L12-ordered Fe3Pt, point defect Sb_Fe, 1/24 substitution by vdW-DF2 (remark: doubtful: the cells may differ in a second way, such as a distortion that only some of them made, so their differences needn't come from the stated change) -> D(E) averaged from about 0.4 eV below to about 0.4 eV above EF 1.182 states/eV per atom, spin polarization ratio near the Fermi energy -34.56 %, net spin magnetic moment per cell 61.2 μB, max. atomic spin moment ms 2.693 μB